Simulation summary

compound & case & theory & remark & result \\
\hline
the aqueous cleavage of the Si-Sn bond of SiH3-SnH3 (a cluster model of SiGeSn) by F⁻ & 3 further explicit waters, etchant at 1 mol/L, associative path & ωB97M-V/SMD//B3LYP-D4 & this method missed its lab check; no saddle was found, so a constrained structure stands in for it & electronic energy change from the isolated reactants to transition state 2 (Si-Sn bond dissociation) -5.1 kJ/mol; ΔE‡_elec (separated reactants → TS3, Si–O bond formation) -24.4 kJ/mol \\
SiCl$_4$ + SiH$_4$ → SiH$_3$SiCl$_3$ + HCl (silylation, gas phase) & - & transition-state theory with Eckart tunneling on ωB97M-V//ωB97X-D3(BJ) & not checked against measurements & log10 of the bimolecular rate constant in cm³/(molecule·s) at 100 °C (high-pressure limit) -50.8; log10 of the bimolecular rate constant in cm³/(molecule·s) at 200 °C (high-pressure limit) -42.7; log10 of the bimolecular rate constant in cm³/(molecule·s) at 300 °C (high-pressure limit) -37.4; log10 of the bimolecular rate constant in cm³/(molecule·s) at 400 °C (high-pressure limit) -33.6 \\
diamond cubic elemental silicon & interstitial iridium atom (Ir$_\text{i}$), charge 0, spin 1/2, about Cs symmetry, nucleus: Si with 1 Ir at 2.33 Å and 4 Si at 2.33 to 2.60 Å, with the most spin & r²SCAN on HSE06 geometries & the isotropic part lacks core polarization & Si-29 contact hyperfine constant -37.6 MHz; anisotropic HF interaction constant b for ²⁹Si (defined by A∥ = a + 2b) -22.4 MHz \\
gas-phase TS for MoCl$_5$ + Si(NH$_2$)(OSiH$_3$)$_3$ → Mo(NHSi(OSiH$_3$)$_3$)Cl$_4$ + HCl & doublet path; second reactant: a molecular model of an amino group on oxide; surface modeled: silicon oxynitride & ωB97X-D3(BJ) & - & H···Cl separation in the nascent bond 1.40 Å; Mayer bond order (MBO) of the H–Cl bond being formed 0.71 \\
Si$_2$Cl$_6$ on the fully Si–H terminated 4H-SiC(0001) surface & coverage 1.02 per nm², intact & r²SCAN+rVV10 & - & Q$_{Bader}$(adsorbate), net -0.01 e; vacuum level shift ΔE$_{vac}$ due to adsorption -0.04 eV \\
vacant Si site near the boundary between Si$_3$N$_4$ and a Si(001) substrate & 1.1 Å into the Si from interface 2, at a site bonded to 2 N + 2 Si & HSE & one site in one model; includes a wider rearrangement of the stack; this method missed its lab check & thermodynamic transition level ε(-1/-2) relative to the valence band maximum of amorphous Si$_3$N$_4$ 2.29 eV; (-1/-2) charge transition level below the CBM of amorphous Si$_3$N$_4$ 2.15 eV \\
ScCl$_3$* → ScCl$_2$* + Cl* on Sc-precovered Al/Sc-terminated Al$_3$Sc(111) (10.3 Sc/nm²) & 1.16 nm² cell & optB88-vdW//rev-vdW-DF2 & the same calculation in rev-vdW-DF2 missed its lab check on clean surfaces' barriers; it may split as it lands & E$_{TS}$ − E$_{IS}$, with the adsorbed reactant as initial state 0.38 eV \\
the reaction SiH2I* → SiHI* + H* on Ni/Si-terminated NiSi(111) & - & harmonic transition-state theory on rev-vdW-DF2 & this method missed its lab check on barriers & log10 of the forward rate coefficient in s⁻¹ at 200 °C 8.4; log10 of the forward rate coefficient in s⁻¹ at 300 °C 9.2; log10 of the forward rate coefficient in s⁻¹ at 400 °C 9.8; log10 of the reverse rate constant in s⁻¹ at 300 °C, per site at unit coverages 4.7 \\
N-for-O substitution in amorphous In-Ga oxide with 1 In to every 5 Ga & at an O site originally bonded to Ga at 1.84 Å, Ga at 1.84 Å, Ga at 1.92 Å & r²SCAN & a learned potential made the glass; not checked against measurements, and a related check on crystals missed; one site in one model; includes a lasting rearrangement of the glass & (+/-) level relative to the valence band maximum 1.23 eV \\
amorphous In-Zn-O with In:Zn = 1:3 & In atom (bonded to 5 O; 3.04 Å from the defect) at interstitial H (charge +1; as a hydroxyl; nearest metals Zn at 2.3 Å, Zn at 2.4 Å, Zn at 2.5 Å, Zn at 2.6 Å and Zn at 2.7 Å) & r²SCAN & not checked against measurements; a learned potential made the glass; without the cell's charged background, about 0.2 eV higher per unit of positive charge; with the core hole its sign may differ & ΔE$_B$(In 1s, initial state) with respect to the pristine-film In average 0.02 eV; initial-state chemical shift of the In 1s XPS binding energy from the same atom's defect-free value 0.03 eV \\
[Cu(C$_4$H$_5$O$_6$)(H$_2$O)$_5$]+ in aqueous media & octahedral, doublet, ligand bound by 1 carboxyl O, protonated at alcohol O ×2 and carboxyl O; ligand, in any protonation state: L-tartrate & ωB97M-V/SMD//B3LYP-D4 with no outer waters & - & net atomic charge of copper from intrinsic atomic orbitals 1.45 e; intrinsic atomic orbital charge on the L-tartrate ligand -0.69 e; mean q$_{IAO}$ per H₂O ligand 0.05 e; most positive H atomic charge (IAO) 0.440 e; Cu spin population 0.79 \\
gaseous CoF2(OH)⁺ & sextet, cation of: difluoro(hydroxo)cobalt & ωB97M-V//ωB97X-D3(BJ) & the quartet is spin-contaminated, so the true gap may differ much; a ground state's spin is unsure & ΔE$_{elec}$ (quartet − sextet) 0.12 eV \\
[CrO$_2$(OH)$_2$](aq) + H$_4$SiO$_4$(aq) = [CrO$_2$(H$_3$SiO$_4$)(OH)](aq) + H$_2$O & ligand, in any protonation state: silicate & LC-ωPBE-D3(BJ)/SMD//B3LYP-D4 with no outer waters & not checked against measurements, and ωB97M-V/SMD's mean absolute error on binding constants is 8.1 log units & log K$_{eq}$ at 25 °C -0.7 \\
elementary step MoO$_2$Cl$_2$* + SiCl$_3$* → MoO$_2$Cl* + SiCl$_4$* on Si-terminated tetragonal MoSi$_2$(112) & - & optB88-vdW//rev-vdW-DF2 & this method puts whole depositions too far uphill; the surface itself rearranges & ΔE$_r$ (each adsorbed species calculated separately) 0.47 eV \\
α-AlF$_3$(01$\bar{1}$2) carrying one AlF$_3$ adspecies & reaction Al* + 3 F* + HNMe2(g) → AlF2(NMe2)(g) + HF(g) at the added Al atom (originally bonded to 5 F), 1.92 nm² cell & HSE06-D3(BJ)//r²SCAN+rVV10 & r2SCAN+rVV10 missed its lab check on which materials etch & overall reaction energy, normalised to the number of atoms removed 4.02 eV \\
clean AlN(10$\bar{1}$0) & C atom (in C2H5S; bonded to 3 H and C) of reacted EtSH (split into C2H5S (on Al) and H (on N)), coverage 1.08 per nm² & HSE06 ΔSCF on r²SCAN+rVV10 geometries & not checked against measurements; other products may be lower & C 1s XPS chemical shift from C bound to 3 H and one C in gas-phase CH3CH2SH -1.30 eV \\
gas-phase dissociative ionization e⁻ + Mo(NtBu)2Br2 → Mo(NtBu)Br2 + NtBu⁺ (rearranged) + 2 e⁻ & - & r²SCAN-D4//ωB97X-D3(BJ) & not checked against measurements; the double hybrid and the other functionals disagree & E$_{th}$ (thermochemical, 0 K) 10.38 eV \\
gaseous SiH3(NiPr2) & name: (diisopropylamino)silane (DIPAS) & binary-encounter-Bethe (BEB) theory on Hartree-Fock orbitals with an ωB97M-V threshold & not checked against measurements & k$_{iz}$ (Maxwellian, T$_e$ = 2 eV) 5.2e-16 m³/s; k$_{iz}$ (Maxwellian, T$_e$ = 3 eV) 3.9e-15 m³/s; k$_{iz}$ (Maxwellian, T$_e$ = 5 eV) 2.6e-14 m³/s; k$_{iz}$ (Maxwellian, T$_e$ = 10 eV) 1.4e-13 m³/s \\
a 6-atom Ru cluster on Pt(111) & lowest form found, unreacted with the surface & RPBE & the same calculation in r2SCAN+rVV10 missed its lab check & island binding energy per atom with respect to well-separated adatoms (> 0 if bound) 0.69 eV; single-atom removal energy, referenced to an isolated adatom on the surface 1.01 eV; E$_f$/atom, referenced to the bulk metal 1.22 eV; per-atom atomisation energy of the adsorbed cluster into gas-phase atoms, leaving the clean slab 4.75 eV; fragmentation energy into adsorbed clusters of 4 and 2 atoms 1.29 eV; fragmentation energy into adsorbed clusters of 3 and 3 atoms 1.54 eV \\
SnCl4 adsorbed on bare Mo(110) & coverage 0.89 per nm², reacted: split into Sn (on Mo) and 4 × Cl (on Mo), 4 Sn-Cl bonds opened & r²SCAN+rVV10 & - & minimum Sn-Mo distance between adsorbate Sn and surface Mo 2.72 Å; minimum Cl-Mo distance between adsorbate Cl and surface Mo 2.48 Å \\
amorphous HfO2 with 6.7 OH per nm² & reaction [C6H13S]* + Hf(NMe2)4 → NMe2* + [C6H13S]Hf(NMe2)3 (Hf(NMe2)4 = tetrakis(dimethylamido)hafnium) at a full inhibitor layer of hexanethiol (bound by HexSH + OH* → C6H13S* + H2O; 4.2 per nm²), 1.19 nm² cell, gas at 10 Pa & transition-state theory on ωB97M-V//r²SCAN+rVV10 & not checked against measurements; from a constrained structure, not a true saddle; in the adsorbed product the ligand only bridges to the surface; one patch of a glass that a learned potential made; the constraint may raise the top; the products lie above the transition state; the separated products may be too high; with estimated vibrations & log10 of the net turnover frequency in s⁻¹ at 150 °C, neglecting competing reactions -22.5; log10 of the net turnover frequency in s⁻¹ at 250 °C, neglecting competing reactions -18.4; log10 of the net turnover frequency in s⁻¹ at 350 °C, neglecting competing reactions -16.7 \\
amorphous In-Ga-Zn oxide (In:Ga:Zn = 1:1:2) & Zn atom (bonded to 4 O; 3.00 Å from the defect) at interstitial H (charge +1; as a hydroxyl; nearest metals Zn at 2.5 Å, Zn at 2.6 Å, Zn at 2.6 Å, Zn at 2.9 Å and Zn at 3.0 Å) & r²SCAN & such values missed their lab check; a learned potential made the glass; includes a lasting rearrangement of the glass & ⁶⁷Zn NQCC (C_Q) -19.4 MHz; EFG asymmetry parameter η 0.21 \\
the gas-phase reaction Hacac → CH3C(O)CHCCH2 + H2O & Hacac: acetylacetone (enol) & ωB97M-V//PBE0-D3(BJ) & this method missed its lab check on main-group barriers & single-step activation enthalpy at 298 K 374.7 kJ/mol \\
gaseous GeH(OH) & name: hydrido(hydroxo)germanium & ωB97M-V//ωB97X-D3(BJ) & - & energy of the relaxed cation relative to the cation at the neutral geometry -0.27 eV; ΔE$_{relax}$ (anion, neutral geometry → anion geometry) -0.14 eV \\